Computed values

monoclinic ScGaO3 (space group C2/m)
functional: r2SCANh
computed direct band gap: 5.14 eV
density ρ: 4.62 g cm⁻³
decomposition energy ΔEd (compound minus competing phases): -2 meV/atom